{"compound": "a-SiO2 with a surface OH coverage of 4.1 per nm²", "system": "reaction O-H* + SiH2I2 → O-SiHI2* + H2, simulation cell cross-section 1.45 nm²", "method": "optB88-vdW//r2SCAN+rVV10", "remark": "r2SCAN+rVV10 missed its lab check on barriers; one patch of a glass that a learned potential made; the slab has a lower form", "activation energy E_a referenced to the adsorbed state [eV]": 1.44, "transition-state energy relative to the separated reactants [eV]": 0.54}
{"compound": "otherwise bare Si(001)-(2×1) strained −3.0% in plane", "system": "reaction H* + H* → H2(g) (recombinative desorption) at the two atoms of one dimer (Si-H and Si-H), periodic surface cell, 2.22 nm²", "method": "rev-vdW-DF2//r2SCAN+rVV10", "remark": "r2SCAN+rVV10 missed its lab check on barriers", "activation energy [eV]": 2.29, "ΔE‡_rev (adsorbed products) [eV]": 0.62}